Computed values

Neutral V_Se (site 1 of 2) in a sheet of arsenic triselenide (30-atom supercell, As-rich conditions) was studied in PET-OMat-S (machine-learned potential) (remark: doubtful: it relaxed to a cell whose proportions differ from the given one's by over 8%), where its formation energy E_f equals 0.52 eV.
Within DFT (PBEsol), C6 Ge4 Si1 Sn1 (space group Cm) is found to have an excess enthalpy over a mechanical mixture of Cm SnSi₅C₆ and Cm SnGe₅C₆ of 10.90 meV per atom.
The (0001) surface plane of δ-Al₃Ni₂ (thickness t = 4.9 Å) was studied in r2SCAN meta-GGA (remark: doubtful), where its density of states within about 0.2 eV of the Fermi energy equals 0.391 states/eV per atom.
The (110) surface plane of Al1 Mn1 Ni1 Si1 (space group F4̄3m) (thickness t = 4.0 Å) was studied in r2SCAN meta-GGA (remark: doubtful: it includes the strain energy of another functional's geometry), where its surface energy equals 1.00 J m-2.
Within DFT (PBEsol), the (010) surface plane of sodium plumbite (space group P2₁2₁2₁) (thickness t = 10.1 Å) is found to have a surface energy of 0.73 J m-2.
Bi1 S3 Sb3 Te3 (space group Cm) was studied in DFT-LDA (remark: doubtful: it includes the strain energy of another functional's geometry), where its formation enthalpy equals -0.23 eV/atom.
HfZrTiN3 (space group P3m1) (under +1.5% of biaxial strain in the (0001) plane) was studied in DFT (PBEsol), where its density of states within about 0.4 eV of the Fermi energy equals 0.342 states/eV per atom.
Within WC, ScTaMo4 (space group F-43m) is found to have a formation enthalpy of -0.03 eV/atom.
Within HSE06 hybrid DFT, Br2 Nb1 Se2 (space group P1̄) is found to have a calculated direct band gap of 1.790 eV.
Hf1 Si8 Ta1 Ti1 V1 (space group Cm) was studied in DFT (PBEsol), where its average distance d_avg from Hf to the 10 nearest atoms equals 2.713 Å and its average distance d_avg from Ta to the 10 nearest atoms equals 2.675 Å.
The (112̄0) surface plane of Au1 Cu1 Sn2 (space group P6̄m2) (thickness t = 10.6 Å) was studied in r2SCAN meta-GGA, where its E_vac − E_F equals 4.41 eV.
The (010) surface plane of Si4 Ta1 Ti1 (space group Amm2) (thickness t = 5.3 Å) was studied in PET-OMat-S (machine-learned potential), where its surface energy equals 1.92 J m-2.